Simulation summary

Co4FeNi8 in I4/m | r2SCAN | shear modulus of elasticity: 106 GPa | modulus of elasticity: 273 GPa
Bi4S7Sr in Cm | r2SCAN+rVV10 | volume per atom: 26.4 Å^3/atom
GeNaSbTe3 in P3m1 | r2SCAN | λ (r2SCAN, 0.1 holes/atom): 0.65 | Allen–Dynes log-average phonon frequency (0.1 holes/atom, r2SCAN): 7.2 meV | superconducting Tc from an anisotropic r2SCAN calculation at a hole concentration of 0.1 per atom: 2.4 K | SC transition temperature (r2SCAN, hole-doped, 0.1 h⁺/atom): 2.3 K
CuSmSn in P6_3/mmc | r2SCAN | photon-energy span of the hyperbolic band: 0.11 eV | C* value in CIELAB colour space: 12 | lightness index L*: 71 | a*: 6 | color coordinate b*: 11 | minimum principal-axis plasma energy ħω_p,min: 1.98 eV